DFT results

Task: estimate the rev-vdW-DF2 result for RuCpEt(CO)2 adsorbed on Ru(0001), with a quarter layer of O in hcp hollows (2×2) (coverage 0.99 per nm², intact) (remark: at best metastable, as a reacted form is lower in r2SCAN+rVV10).
Answer: shortest C(adsorbate)-Ru(surface) bond length 2.17 Å